* AlCsS2 (No. 15), P(S) center: r2SCAN, against HSE06's band edges donor ionization energy 3.64 eV, dopant acceptor level above the valence band maximum 2.00 eV, depth of the defect's deepest level from the nearer band edge 2.00 eV
* Cs3I4Re3S4 (No. 225), H(i) center: r2SCAN+rVV10, against HSE06's band edges donor ionization energy 1.72 eV, acceptor level above the VBM 1.56 eV, depth of the defect's deepest level from the nearer band edge 1.56 eV
* S3TaTl (No. 62), P(S) center: r2SCAN, against HSE06's band edges donor ionization energy 0.30 eV, dopant acceptor level above the valence band maximum 0.80 eV, depth of the defect's deepest level from the nearer band edge 0.37 eV
* zinc-blende boron phosphide (No. 216), H(i) center: r2SCAN, against HSE06's band edges donor ionization energy 0.73 eV, Hi acceptor level above the VBM 1.23 eV, depth of the defect's deepest level from the nearer band edge 0.73 eV
* BeCdTe2 (No. 122), H(i) center: r2SCAN, against HSE06's band edges donor ionization energy 1.68 eV, Hi acceptor level above the VBM 0.98 eV, depth of the defect's deepest level from the nearer band edge 0.98 eV
* Ca2Sb2Sr (No. 62), H(i) center: r2SCAN, against HSE06's band edges donor ionization energy 1.27 eV, Hi acceptor level above the VBM 0.25 eV, depth of the defect's deepest level from the nearer band edge 0.25 eV
* MgBeTe2 (I-42d), Sb on Te's site: r2SCAN+rVV10, against HSE06's band edges donor ionization energy 2.58 eV, dopant acceptor level above the valence band maximum 0.98 eV, depth of the defect's deepest level from the nearer band edge 0.98 eV
* BrRe3Se4 (No. 14), H(i) center: r2SCAN+rVV10, against HSE06's band edges donor ionization energy 0.80 eV, acceptor level above the VBM 1.34 eV, depth of the defect's deepest level from the nearer band edge 0.80 eV
* As4CdP10Pb (No. 62), H(i) center: r2SCAN, against HSE06's band edges donor ionization energy 0.76 eV, acceptor level above the VBM 1.21 eV, depth of the defect's deepest level from the nearer band edge 0.76 eV
* TlCdCl3 (thallium cadmium chloride) (No. 62), Na(Cd) center: r2SCAN+rVV10, against HSE06's band edges donor ionization energy 4.01 eV, acceptor level above the VBM 0.62 eV, depth of the defect's deepest level from the nearer band edge 0.62 eV
* beta-AsLiSe2, H(i) center: r2SCAN+rVV10, against HSE06's band edges donor ionization energy 0.31 eV, Hi acceptor level above the VBM 0.83 eV, depth of the defect's deepest level from the nearer band edge 0.31 eV
* MgCdTe2 (R3m), interstitial H: r2SCAN, against HSE06's band edges donor ionization energy 1.01 eV, Hi acceptor level above the VBM 1.15 eV, depth of the defect's deepest level from the nearer band edge 1.01 eV
* AcCuS2 (No. 14), H(i) center: r2SCAN, against HSE06's band edges donor ionization energy 1.34 eV, Hi acceptor level above the VBM 0.90 eV, depth of the defect's deepest level from the nearer band edge 0.90 eV
* CsCuO (No. 63), H(i) center: r2SCAN+rVV10, against HSE06's band edges donor ionization energy 1.13 eV, Hi acceptor level above the VBM 1.28 eV, depth of the defect's deepest level from the nearer band edge 1.07 eV
* Be3K2S4 (No. 72), P(S) center: r2SCAN, against HSE06's band edges donor ionization energy 3.13 eV, dopant acceptor level above the valence band maximum 2.00 eV, depth of the defect's deepest level from the nearer band edge 2.00 eV
* InLuS3 (No. 148), P(S) center: r2SCAN, against HSE06's band edges donor ionization energy 1.41 eV, acceptor level above the VBM 1.38 eV, depth of the defect's deepest level from the nearer band edge 1.38 eV
* AgTe2Y (No. 113), H(i) center: r2SCAN+rVV10, against HSE06's band edges donor ionization energy 0.78 eV, Hi acceptor level above the VBM 0.66 eV, depth of the defect's deepest level from the nearer band edge 0.66 eV
* AgIPo2 (No. 14), H(i) center: r2SCAN+rVV10, against HSE06's band edges donor ionization energy 0.66 eV, Hi acceptor level above the VBM 0.65 eV, depth of the defect's deepest level from the nearer band edge 0.65 eV
* hexagonal lithium peroxide (No. 194), H(i) center: r2SCAN, against HSE06's band edges donor ionization energy 4.11 eV, Hi acceptor level above the VBM 1.23 eV, depth of the defect's deepest level from the nearer band edge 1.23 eV
* rhombohedral lanthanum tungsten nitride, O(N) center: r2SCAN, against HSE06's band edges donor ionization energy 0.31 eV, acceptor level above the VBM 1.71 eV, depth of the defect's deepest level from the nearer band edge 0.31 eV
* KTe2Y (No. 166), H(i) center: r2SCAN+rVV10, against HSE06's band edges donor ionization energy 1.06 eV, Hi acceptor level above the VBM 0.92 eV, depth of the defect's deepest level from the nearer band edge 0.92 eV
* K2NiF4-type C2S (No. 139), N(O) center: r2SCAN, against HSE06's band edges donor ionization energy 4.95 eV, dopant acceptor level above the valence band maximum 2.30 eV, depth of the defect's deepest level from the nearer band edge 2.30 eV
* Cu3NbTe2S2 (Cmm2), interstitial H: r2SCAN+rVV10, against HSE06's band edges donor ionization energy 1.04 eV, acceptor level above the VBM 0.96 eV, depth of the defect's deepest level from the nearer band edge 0.70 eV
* AsSe2Tl (No. 1), H(i) center: r2SCAN, against HSE06's band edges donor ionization energy 1.06 eV, Hi acceptor level above the VBM 0.80 eV, depth of the defect's deepest level from the nearer band edge 0.80 eV